At the rVV10 level, PbGeBr2I2 [P2/m] shows a formation energy of -0.92 eV atom⁻¹.
At the MACE-MPA-0 (machine-learned potential) level, Sc3AlIn2N6 [C2/m] shows a formation energy of -1.04 eV atom⁻¹.